- orthorhombic BeCd2ZnAs8 (C222): DFT-HSE06 calculated bandgap 1.36 eV